First-principles data

crystal & case & method & remark & distance of closest approach (at 1000 eV) [Å] & distance of closest approach (at 3000 eV) [Å] \\
\hline
isolated system of one neutral lutetium atom and one neutral mercury atom & lowest electronic state found, head-on collision, by centre-of-mass energy & scalar-relativistic ωB97M-V & not checked against measurements & 0.769 & 0.583 \\